Simulation summary

formula; system; theory; remark; result
a-SiO2 with a surface OH coverage of 4.1 per nm²; "reaction C6H12BO3* + H* → C6H13BO3 at a full inhibitor layer of pinacolborane (bound by HBpin + H* → BC6H12O2* + H2; 2.8 per nm²), supercell area of 1.45 nm²"; optB88-vdW//r²SCAN+rVV10; "r2SCAN+rVV10 missed its lab check on layers' densities and losses; one patch of a glass that a learned potential made; the reference surface relaxed to a lower form; the slab has a lower form"; "activation barrier 1.66 eV; reaction energy (to the adsorbed products) 1.34 eV; reaction energy (to the separated products) 2.25 eV; desorption energy of the gaseous product 0.92 eV"
Si(100)-(2×1), with one H on each dimer atom; "etch step H2O2(g) → H2O (near the surface, with no covalent bond to it) + O (on its neighbour Si and the site's own Si), with the surface's Si-Si (the named bond) parted (the first reaction of H2O2 near the Si-Si back bond of (*Si)2Si(OH)2; once the site has reacted with 1 H2O), 1.18 nm² cell"; rev-vdW-DF2//r²SCAN+rVV10; "r2SCAN+rVV10 missed its lab check on barriers; another bond may react more easily"; "activation barrier (from the adsorbed state) 0.62 eV; transition-state energy (relative to the separated reactants) 0.06 eV; reverse barrier 5.47 eV"